Computed values

We ran r²SCAN on orthorhombic Y3AsS6 (Cmc21) and found that its hydrostatic bulk modulus is 46.7 GPa.